{"compound": "rhombohedral Bi2Te3", "space_group": "R-3m", "system": "Sn on Te's site, on the 6c site with 3 Bi + 2 Te neighbours at a mean 3.36 Å", "method": "DD-RSH-CAM", "remark": "this charge state isn't settled", "d_min(Sn–Te), q = 0 [angstrom]": 2.98, "Sn dopant offset from the lattice site at q = 0 [angstrom]": 0.54}